SrYAuSe3, (010) film, about 8 Å thick (on the ordered crystal's own axes), with S for the outermost Se; GAM; theoretical minimum direct energy gap: 2.191 eV